Computed values

compound & space group & functional & remark & bulk over shear modulus & longitudinal sound speed [km/s] & transverse sound speed [km/s] & mean sound speed [km/s] & Debye temperature [K] & minimum lattice thermal conductivity [W/(m K)] \\
\hline
Ho2Re3Si5 & P4/mnc & r2SCAN & metallic, and in good metals electrons carry most of the heat & 1.85 & 5.43 & 3.04 & 3.39 & 397 & 0.99 \\
HfAuAl & P$\bar{6}$m2 & r2SCAN & metallic, and in good metals electrons carry most of the heat & 1.96 & 4.45 & 2.45 & 2.73 & 310 & 0.76 \\
NbRuAs & F$\bar{4}$3m & r2SCAN & - & 2.68 & 5.89 & 2.94 & 3.30 & 379 & 0.98 \\
W$_{5}$N$_{6}$ & P6$_{3}$/mcm & r2SCAN & metallic, and in good metals electrons carry most of the heat & 1.46 & 6.85 & 4.10 & 4.54 & 617 & 1.7 \\
V$_{6}$WRu & Amm2 & r2SCAN & metallic, and in good metals electrons carry most of the heat & 4.08 & 5.76 & 2.48 & 2.80 & 350 & 1.1 \\
Pt$_{5}$Ag$_{2}$Zn & I4/mmm & r2SCAN & metallic, and in good metals electrons carry most of the heat & 3.48 & 4.00 & 1.82 & 2.06 & 246 & 0.69 \\
C$_{4}$H$_{14}$Br$_{4}$N$_{2}$Pb & P$\bar{1}$ & r2SCAN+rVV10 & - & 2.57 & 3.05 & 1.54 & 1.73 & 219 & 0.62 \\
TiVB$_{3}$ & Cmcm & r2SCAN & metallic, and in good metals electrons carry most of the heat & 1.06 & 11.1 & 7.15 & 7.85 & 1137 & 3.3 \\
Ni$_{6}$IrPd & P4/mmm & r2SCAN & metallic, and in good metals electrons carry most of the heat & 2.20 & 5.55 & 2.96 & 3.30 & 433 & 1.2 \\
Fe$_{3}$B$_{4}$ & Immm & r2SCAN & metallic, and in good metals electrons carry most of the heat & 1.62 & 8.63 & 5.02 & 5.57 & 838 & 2.7 \\
Co$_{2}$Fe$_{3}$V(PO$_{4}$)$_{6}$ & P1 & r2SCAN+U & - & 2.70 & 7.81 & 3.89 & 4.36 & 568 & 1.7 \\
Y$_{4}$Pd$_{12}$P & Im$\bar{3}$m & r2SCAN & metallic, and in good metals electrons carry most of the heat & 3.69 & 4.52 & 2.02 & 2.28 & 263 & 0.72 \\